DFT results

Q: What does rev-vdW-DF2 give for the elementary step CH<sub>2</sub>CHC* → CH<sub>2</sub>* + CHC* on the Co/Si termination of CoSi(100) in the presence of 15.4 preadsorbed Si atoms/nm² (lateral cell area: 1.17 nm²) (remark: not checked against measurements; the surface itself rearranges)?
A: The surface reaction energy ΔE, each adsorbate in its own cell is -0.22 eV.

Task: estimate the HSE06 on r2SCAN geometries result for a Zn atom (bonded to 4 O at 1.93 to 2.05 Å) in amorphous In-Zn oxide (In:Zn = 1:3) (defect-free, quenched sample 4) (remark: such values missed their lab check; a learned potential made the glass).
Answer: zinc-67 quadrupolar coupling C_Q -18.8 MHz

Q: What does HSE06-D3(BJ)//r2SCAN+rVV10 with a CCSD(T) cluster correction give for the etch step (*Si)Si(OH)3 + HF(g) → *SiH + SiF(OH)3(g) (HF breaking the last Si-Si back bond) on Si(111), with one H on each top Si atom (1.15 nm² cell) (remark: not checked against measurements)?
A: The binding energy of the reactant to the surface (negative if bound) is -0.48 eV, the overall reaction energy (isolated reactants to isolated products) is -1.28 eV, the energy of the adsorbed products relative to the separated reactants is -1.54 eV and the desorption energy E<sub>des</sub> of the volatile product is 0.26 eV.

Task: estimate the r2SCAN+rVV10 result for a substrate-free ZrO<sub>2</sub> film 6 cation layers thick, cut parallel to the (100) plane of the monoclinic P21/c crystal (surface loading of 4 H<sub>2</sub>O for every 28 Å² of each face) (remark: not checked against measurements).
Answer: tensile (+) or compressive (−) surface stress along the cell's 5.23 Å axis -2.02 N/m, surface stress perpendicular to the 5.23 Å cell edge (tensile positive) 0.33 N/m and magnitude of the surface shear stress along the 5.23 Å cell edge 0.00 N/m

Q: What does DD-RSH-CAM + a hydrogenic model with r2SCAN's band mass give for Si at the Al position in zinc-blende AlP in F-43m (remark: not converged with the cell's size; this method missed its lab check)?
A: The (+1/0) donor level above the valence band is 2.44 eV and the donor ionization energy (+1/0) is 0.05 eV.

Task: estimate the RPBE//rev-vdW-DF2 result for the reaction IrF6* + Si* → IrF5* + SiF* on Ir(111) precovered with 7.8 Si per nm² (1.03 nm² cell) (remark: only an estimate, as no saddle converged; it binds differently on the clean surface; the top lies below the separated reactants or products).
Answer: change in transition-state energy from the clean surface, with both energies relative to the gas -3.15 eV

Q: What does LC-ωPBE-D3(BJ)/SMD//B3LYP-D4 give for the aqueous cleavage of the Si-O bond of Si(OH)2-O in the ring Si(OH)2O(SiH2O)3 (a cluster model of SiO2) by acid hydrolysis with H3O⁺ (3 extra explicit H2O, [etchant] = 1 M, associative pathway) (remark: this method missed its lab check; the change with temperature is unreliable; probably too high, as the hydronium must stay beside the bond)?
A: The log10 of the Eyring rate constant per bond (s⁻¹) at 80 °C and 1 M etchant is -1.9 and the log10 of the Eyring rate constant per bond (s⁻¹) at 160 °C and 1 M etchant is -1.2.

Task: estimate the RPBE//rev-vdW-DF2 result for the reaction Ru(tmm)(CO)3* → Ru(tmm)(CO)2* + CO* on Al-terminated RuAl(100) (tmm: trimethylenemethane) (remark: DFT didn't follow the whole path).
Answer: intrinsic activation energy of the surface step, from the adsorbed reactant 0.76 eV and E<sub>a</sub>,app (from the gas-phase reactant) 0.50 eV

Task: estimate the transition-state theory on r2SCAN+rVV10 (no better than guessing on published processes) result for the initial uptake of MoO2Cl2 with no inhibitor on Si(100)-(2×1), with one OH and one H on each dimer, and every OH on the same side of the row versus amorphous HfO2 with 6.7 OH per nm² (10 Pa precursor partial pressure) (remark: this method missed its lab check on sticking probabilities; first steps on ideal surfaces, not a film's selectivity; one patch of a glass that a learned potential made; this approach missed its lab check on selectivity).
Answer: log10 of the uptake rate on hydroxylated Si over that on HfO2 (250 °C) -2.6, log10 of the uptake rate on hydroxylated Si over that on HfO2 (400 °C) -3.2 and log10 of the uptake rate on hydroxylated Si over that on HfO2 (550 °C) -3.5

Q: What does ωB97M-V/SMD//B3LYP-D4 give for the first transition state in the aqueous cleavage of the Ge-Ge bond of Ge(GeH3)(OH)2-GeH3 (a cluster model of germanium) by F⁻ with NH4⁺ (3 further explicit waters, etchant at 1 mol/L, its parts already together, associative path; at this point: Ge-F forms)?
A: The Ge–Ge(leaving group) Wiberg bond index is 0.94, the partial charge on the central Ge from IAO population analysis is 0.93 e, the IAO charge on the leaving Ge is 0.26 e and the Wiberg bond order (WBO) of the forming germanium–fluorine bond is 0.11.

Q: What does r2SCAN+rVV10 give for HCl-exposed β-Si<sub>3</sub>N<sub>4</sub>(0001) with 6.0 NH<sub>2</sub>/nm² and 6.0 NH/nm², after 0.7 HCl/nm² had adsorbed (A = 1.50 nm² per surface cell)?
A: The valence band maximum of the slab relative to vacuum is -5.08 eV and the CBM of the slab vs. vacuum is -0.99 eV.

Task: estimate the DFT (PBEsol) result for the migration of a lattice Ca atom into a neighboring V_Ca site in rhombohedral calcium silicide (CaSi<sub>2</sub>) in R-3m (jump vector (0, 1, 0) in fractional coordinates, jump length 3.87 Å) (remark: not checked against measurements).
Answer: migration barrier 1.14 eV

Task: estimate the B2GP-PLYP-D3(BJ)//ωB97X-D3(BJ) result for the gas-phase dissociative ionization e⁻ + Ti(NMe2)3 → Ti(NMe2)2 + NMe2⁺ + 2 e⁻ (remark: not checked against measurements; a ground state's spin is unsure; the ion is taken intact, though it has a lower isomer).
Answer: minimum energy thermochemically required for the reaction at 0 K 12.47 eV

Task: estimate the optB88-vdW//r2SCAN+rVV10 result for the reaction HfCp(NMe2)3 → Hf(C5H5)(NMe2)2* + NMe2* (HfCp(NMe2)3 = (cyclopentadienyl)tris(dimethylamido)hafnium) at a full inhibitor layer of diethyl sulfide (bound by Et2S → C4H9S* + ½ H2; 2.7 per nm²) on bare Cu(111) surface (slab cell with a surface area of 1.48 nm²) (remark: not checked against measurements; the inhibitors move aside, over an unknown barrier).
Answer: ΔE<sub>TS</sub> (vs. separated reactants) 1.71 eV, reaction barrier from the adsorbed state 2.66 eV, change in transition-state energy due to the inhibitor (inhibited − uninhibited, most favorable site on each) 2.11 eV and ΔE<sub>r</sub> for forming the adsorbed products from the non-interacting reactants 1.51 eV

Q: What does HSE06 ΔSCF on r2SCAN+rVV10 geometries give for a surface Al atom (bonded to 3 O, and to S of the adsorbate; 0.3 Å above the adsorbate-free surface's top heavy atom) beside intact adsorbed EtSH on bare α-Al2O3(0001) (coverage 0.73 per nm²) (remark: its lab check passed, but had no case like this)?
A: The Al 2p3/2 binding energy shift relative to the substrate peak is -0.21 eV.

Task: estimate the PBE0-D3(BJ) result for the gas-phase reaction BiMe2 → BiMe + Me (remark: not checked against measurements).
Answer: bond dissociation enthalpy at 298 K 166.0 kJ/mol and reaction entropy change at 298 K, 1 bar 134 J/(mol K)